Calculated properties

At the PBE0-D3(BJ)/SMD//B3LYP-D4 level, Si–N bond cleavage in Si(NHSiH3)2F-NHSiH3 (a silicon nitride cluster model) by HF2⁻ with NH4⁺ in aqueous solution (3 extra explicit H2O, [preassociated etchant] = 1 M, associative mechanism) (remark: this method missed its lab check) shows a product-complex free energy at 25 °C, referenced to the free reactants of -29.8 kJ/mol.
At the RPBE//r²SCAN+rVV10 level, the reaction SiH3(nBu) → C4H11Si* + H* (by C-H scission, with the H going to the surface's N; SiH3(nBu) = butylsilane) on clean (100)-oriented TiN surface (surface cell area 1.16 nm²) (remark: not checked against measurements) shows a reaction energy to the adsorbed products relative to the separated reactants (annealed surface) of 1.71 eV.